Computed values

Task: estimate the DFT-r2SCAN result for hexagonal AsCo3Mn3PSb (#174).
Answer: density of states at the Fermi level 0.468 states/eV per atom, spin polarization ratio near the Fermi energy 16.03 % and maximum local spin moment 3.436 μB

Task: estimate the revPBE result for cubic Br6Cs2PbV (#225).
Answer: effective mass of electrons 0.62 m0